Compound  Case  Method  Remark  Quadrupole coupling C_Q of ¹¹⁵In [MHz]
InGaZnO₄ (amorphous)  In atom (bonded to 5 O at 2.04 to 2.32 Å), undefected host, quenched structure no. 1  r2SCAN with semicore states  such values missed their lab check, which had only other elements; a learned potential made the glass  301